Within HSE06 on r2SCAN geometries, an O atom (bonded to 3 Ga; 3.04 Å from the defect) at an O vacancy holding one H (charge -1; as H on metal; the missing O was bonded to 1 In and 2 Ga; nearest metals Ga at 1.7 Å, Ga at 1.9 Å, In at 2.2 Å, In at 3.2 Å and Ga at 3.5 Å) in amorphous In-Ga oxide (In:Ga = 1:2) (remark: such values missed their lab check; a learned potential made the glass; the structure isn't a minimum in HSE06; metals trap two of the electrons, and in HSE06 such forms are almost never as stable as charge +1) is found to have a quadrupole coupling C_Q of ¹⁷O of 6.58 MHz. An O atom (bonded to 2 In and 2 Zn at 1.89 to 2.45 Å) in amorphous In-Zn oxide (In:Zn = 5:1) (defect-free, quenched sample 6) was studied in r2SCAN with semicore states (remark: such values missed their lab check; a learned potential made the glass), where its quadrupole coupling C_Q of ¹⁷O equals 3.29 MHz.